DFT-HSE06 gives C2H6K3O8P in P-1 a theoretical smallest valence-to-conduction band separation at the same k-point of 6.66 eV and a theoretical band gap with SOC of 6.66 eV.
DFT-r2SCAN predicts that LaMg2Zn4 in I4/mmm has a L* of 89, a CIELAB a* of -2, a b* value of 3 and a C* of 3.
DFT-r2SCAN gives Sc2ZrNi3Al3 in Amm2 a mean atoms-in-molecules (AIM) basin volume for Sc of 11.0 Å^3, a mean atoms-in-molecules (AIM) basin volume for Zr of 14.5 Å^3, a mean atoms-in-molecules (AIM) basin volume for Ni of 23.1 Å^3 and a mean atoms-in-molecules (AIM) basin volume for Al of 12.0 Å^3.
r2SCAN+U+rVV10 predicts that TlCoVCl6 in C2 has a magnetic moment of 0.0 Bohr magnetons per atom.
DFT-r2SCAN gives LiRu2B2 in P4/mbm a mean atoms-in-molecules (AIM) basin volume for Li of 2.6 Å^3, a mean atoms-in-molecules (AIM) basin volume for Ru of 15.0 Å^3 and a mean atoms-in-molecules (AIM) basin volume for B of 7.6 Å^3.
DFT-r2SCAN gives SrWO4 in P21/c a per-atom electron population of the occupied W(5d) states of 3.2, a tungsten 5d band centre (filled states only, valence band top at zero) of -3.29 eV, a per-atom electron population of the occupied O(2p) states of 4.9 and an oxygen 2p band centre (filled states only, valence band top at zero) of -1.70 eV.
DFT-r2SCAN gives Ca2ZrTiO6 in P21/c a dE_g/dP of 13.3 meV/GPa, a theoretical band gap volume deformation potential of -2.34 eV, a theoretical hydrostatic deformation potential of the lowest direct gap (dE/d ln V) of -2.34 eV and an incompressibility K of 176 GPa.
DFT-HSE06 gives YAu2O4 in C2/c a theoretical smallest valence-to-conduction band separation at the same k-point of 1.97 eV and a theoretical band gap with SOC of 1.84 eV.
DFT-r2SCAN gives RhIrZn4Si2 in P-6m2 a mean atomic volume of 15 Å3/atom.
DFT-r2SCAN predicts that K3Hg2ZnF9 in P-3m1 has an ab-plane hole mass of 1.0 m0 and a hole eff. mass (c direction) of 1.0 m0.
r2SCAN+rVV10 gives BiTe2 in C2/m a Pugh's ratio B/G of 2.29, a longitudinal sound velocity vL of 2.30 km/s, a transverse sound velocity of 1.21 km/s, an average elastic wave velocity vm of 1.35 km/s, a ΘD of 123 K and a minimum lattice thermal conductivity of 0.24 W/(m·K).
r2SCAN+rVV10 gives C12H10CoN2O6 in C2/c a modulus of rigidity (G) of 13.9 GPa, a modulus of elasticity in tension of 35.7 GPa, a Poisson's ratio of 0.29, a crystal density of 2.04 g/cm³, an incompressibility K of 22.1 GPa and a universal anisotropy index A^U of 3.6.
r2SCAN+U predicts that MnPaNpO6 in P21/c has an E_f of -3.2 eV per atom.
DFT-r2SCAN gives LaIr2Zn2B in P4/mmm an ε″ (interband, 0.5 eV) of 39, an ε″ (interband, 0.75 eV) of 37, an ε″ (interband, 1 eV) of 24, an ε″ (interband, 1.25 eV) of 28, an ε″ (interband, 1.5 eV) of 16 and an ε″ (interband, 2 eV) of 15.
DFT-r2SCAN gives La2AgSi2 in C2/m a B0 of 71 GPa.
DFT-r2SCAN gives Zr5ZnSb3 in P63/mcm a plasma frequency ωp of 2.46 eV, a vF,rms of 3.40 ×10⁵ m/s, a ρ0λ product of 30.1 ×10⁻¹⁶ Ω m², a lowest free-carrier plasma energy of 2.43 eV, a largest principal value of ωp of 2.52 eV and a ρ0λ along the best axis of 29.9 ×10⁻¹⁶ Ω m².
r2SCAN+SOC predicts that Cs2SnI4 in I4/mmm has an Eg (r2SCAN+SOC) of 0.74 eV.
DFT-HSE06 gives Fe2CrO5 in C2/c a theoretical smallest valence-to-conduction band separation at the same k-point of 2.10 eV.
DFT-r2SCAN gives BaCaPt2Ga4 in Amm2 an ε″ (interband, 0.5 eV) of 60, an ε″ (interband, 0.75 eV) of 42, an ε″ (interband, 1 eV) of 29, an ε″ (interband, 1.25 eV) of 23, an ε″ (interband, 1.5 eV) of 22 and an ε″ (interband, 2 eV) of 15.
DFT-r2SCAN gives SrPt4Tl in F-43m an ε″ (interband, 3 eV) of 22 and an ε″ (interband, 5 eV) of 6.4.
DFT-r2SCAN gives Na2Pa2O5Cl2 in I4/mmm an electron effective mass of 9.60 m0.
DFT-r2SCAN predicts that La7Co2Zn2 in Cmmm has a D(EF) of 1.14 per eV per atom.
DFT-r2SCAN predicts that Rh4GeSb3 in Pm has an optical reflectivity R at 450 nm of 46 %, an optical reflectivity R at 550 nm of 52 %, an optical reflectivity R at 633 nm of 52 % and an optical reflectivity R at 650 nm of 52 %.
DFT-r2SCAN gives Ti4TaGe3 in I4/mcm a B0 of 151 GPa.
r2SCAN+rVV10 gives BaIrAs in P213 an unscreened Drude plasma energy of 2.40 eV, an energy of the lowest-lying plasmon of 12.19 eV, a solar-weighted absorptance of an optically thick sample of 54 %, a daylight transmittance of a 10 nm film of 26 % and a mean imaginary dielectric constant ε₂ due to interband transitions at wavelengths of 800 to 2500 nm of 19.
DFT-r2SCAN predicts that Zr2ZnGa3 in R-3m has an ε″ (interband, 0.5 eV) of 37, an ε″ (interband, 0.75 eV) of 39, an ε″ (interband, 1 eV) of 28, an ε″ (interband, 1.25 eV) of 27, an ε″ (interband, 1.5 eV) of 23 and an ε″ (interband, 2 eV) of 27.
DFT-r2SCAN predicts that HfCoGa2 in I4mm has a per-atom electron population of the occupied Ga(4p) states of 2.3 and a barycentre of the filled part of the Ga 4p band referenced to the Fermi energy of -3.64 eV.
r2SCAN+rVV10 gives C15H17N3O2S in P-1 an E(VB) − E(VB−1) of 0.14 eV.
r2SCAN+rVV10 gives Y6GeTe5 in C2/m a D(EF) of 0.45 per eV per atom.
DFT-r2SCAN predicts that Sr3Au3Zn8 in C2/m has a mean atomic volume of 20 Å3/atom.
DFT-r2SCAN gives Mg11Cu4Zn9 in Cmmm an unscreened Drude plasma energy of 5.97 eV, a lowest bare plasma energy over all polarisations of 5.29 eV, an energy of the lowest-lying plasmon of 11.55 eV, a plasmonic FOM (−Re ε/Im ε) at 633 nm of 1.6, a solar-weighted absorptance of an optically thick sample of 16 % and a daylight transmittance of a 10 nm film of 18 %.
r2SCAN shifted to the HSE06 gap gives Na2ScInSe4 in P2/m a refractive index at 589 nm nearly normal to the ab plane of 2.65, an index of refraction for b-polarized light (589 nm) of 3.00 and an index of refraction at 6° to the a-axis for a wavelength of 589 nm of 3.11.